Sn3GeTe4 in Pm-3m | r2SCAN meta-GGA | mass density 6.331 g/cm3 | mean distance to the closest neighbouring atom 3.134 Å | lattice parameter a 6.269 Å | mean Sn–neighbor distance (6 nearest neighbors) 3.134 Å | mean Ge–neighbor distance (6 nearest neighbors) 3.134 Å
MoFe8 in I4/mmm | DFT (PBEsol) (remark: doubtful) | atomic volume 11.4 Å³/atom
NdInOSe2 in P4/nmm | MACE-MPA-0 (machine-learned potential) (remark: without LO-TO splitting) | highest phonon wavenumber at q = 0 (without LO–TO splitting) 469 cm^-1
Cu2FeSiSe4 in Fmm2 | DFT (PBEsol) | atomic volume 20.3 Å³/atom
AgCuIn2S4 in I-42m | r2SCAN meta-GGA | mass density 4.822 g/cm3 | mean distance to the closest neighbouring atom 2.379 Å | lattice parameter a 5.682 Å | lattice parameter c 11.29 Å | ⟨d_NN⟩ (S site, 4-fold coordination) 2.459 Å
W2SnSe4STe in Cm | DFT-LDA (remark: doubtful: the gap is so narrow that the bands may be crossed or inverted) | computed energy band gap 0.07 eV
RbLiSe in P4/nmm | r2SCAN meta-GGA | computed minimum direct band gap 3.038 eV
Ca3SeC3 in P-6m2 | HSE06 hybrid DFT | computed energy band gap 1.93 eV
V2Fe in C2/c, at the lattice parameters of Mn2Fe | r2SCAN meta-GGA (remark: without LO-TO splitting) | highest phonon wavenumber at q = 0 (without LO–TO splitting) 429 cm^-1
Hf2TaIn in P4/mmm | r2SCAN meta-GGA | heat of formation -0.14 eV atom⁻¹
NaCu3SSe in P3m1 | DFT (PBEsol) (remark: doubtful) | static dielectric constant ε_0 13.3
LiBiOSe in P4/nmm, -2.25% equibiaxial strain in (001), other strain components zero | MS1 | E_strain 12.63 meV/atom | avg. in-plane stress (+ = tension) -4.910 GPa